NH2/NH-terminated amorphous Si3N4 (4.3 NH2/nm², 4.3 NH/nm²), reaction N-H* + Ru(tmm)(CO)3 → N-Ru(CO)3(tmm·H)* (Ru(tmm)(CO)3 = tricarbonyl(trimethylenemethane)ruthenium) at a full inhibitor layer of butylamine (bound by BuNH2 → C4H11N*; 1.7 per nm²), less one molecule per cell,, 1.16 nm² cell, gas at 10 Pa
functional: transition-state theory on rev-vdW-DF2//r2SCAN+rVV10
remark: not checked against measurements; a lower path may exist; from a constrained structure, not a true saddle; its edge-sharing tetrahedra may be unusually reactive; one patch of a glass that a learned potential made; the slab has a lower form; the true top may be higher; with estimated vibrations
log10 of the rate constant of the reaction from the adsorbed state in s⁻¹ (250 °C): 4.5

bare Mo(110), reaction HfCl4 → HfCl4* (between the inhibitors) at a full inhibitor layer of (dimethylamino)trimethylsilane (bound by SiMe3(NMe2) → SiC5H14N* + ½ H2; 2.0 per nm²), 1.54 nm² cell, gas at 10 Pa
functional: transition-state theory on optB88-vdW//r2SCAN+rVV10
remark: not checked against measurements; from a constrained structure, not a true saddle; the inhibitors move aside, over an unknown barrier; the top may be a constrained point on the way into the layer; with estimated vibrations
log10 of the rate constant of the reaction from the adsorbed state in s⁻¹ (250 °C): 9.1

a-Al2O3 slab with 7.2 surface OH per nm², reaction O-[C3H9Si]* + MoO2Cl2 → O-MoOCl2(O[C3H9Si])* at a full inhibitor layer of (dimethylamino)trimethylsilane (bound by SiMe3(NMe2) + H* → SiC3H9* + C2H7N; 2.7 per nm²), less one molecule per cell,, 1.11 nm² cell, gas at 10 Pa
functional: transition-state theory on optB88-vdW//r2SCAN+rVV10
remark: not checked against measurements; from a constrained structure, not a true saddle; one patch of a glass that a learned potential made; the slab has a lower form; with estimated vibrations
log10 of the rate constant of the reaction from the adsorbed state in s⁻¹ (400 °C): 0.5

α-cristobalite SiO2(101) surface with a single-silanol density of 4.9 nm⁻², reaction O-H* + MoCl5 → O-MoCl4* + HCl, 1.63 nm² cell, gas at 10 Pa
functional: transition-state theory on rev-vdW-DF2//r2SCAN+rVV10
remark: this method missed its lab check on sticking probabilities; a higher saddle may lie on the way; includes a surface proton's move
log10 of the rate constant of the reaction from the adsorbed state in s⁻¹ (250 °C): 12.8